r²SCAN with a full core hole gives an O atom (neighbours Ga at 1.86 Å (which has 4 O), In at 2.09 Å (5 O), In at 2.17 Å (6 O), In at 2.60 Å (6 O)) in amorphous InGaZnO_x (In/Ga/Zn molar ratio 3/1/1) (quenched, defect-free, sample ID 3, 1 eV broadening applied, energy calibrant: measured ZnO peak) (remark: such values missed their lab check; a learned potential made the glass) an O K-edge absorption threshold (taken at a cross-section of 0.25 Mb) of 531.99 eV, an O K-edge XAS centroid (528–548 eV) of 538.45 eV, an energy position of peak 1 of 3 in the O K-edge X-ray absorption near-edge structure of 534.7 eV, an O K-edge photoabsorption peak location (no. 2 of 3) of 537.9 eV and an O K-edge XANES peak position (peak 3 of 3) of 544.2 eV.
r²SCAN with a full core hole predicts that an O atom (neighbours Ga at 1.83 Å (which has 4 O), Zn at 1.87 Å (4 O), Zn at 1.93 Å (4 O)) in amorphous InGaZnO_x (In/Ga/Zn molar ratio 1/1/2) (quenched, defect-free, sample ID 4, 1 eV broadening applied, energy calibrant: measured ZnO peak) (remark: such values missed their lab check; a learned potential made the glass) has an O K-edge absorption threshold (taken at a cross-section of 0.25 Mb) of 532.25 eV, an O K-edge XAS centroid (528–548 eV) of 538.52 eV, an energy position of peak 1 of 2 in the O K-edge X-ray absorption near-edge structure of 535.5 eV and an O K-edge photoabsorption peak location (no. 2 of 2) of 539.8 eV.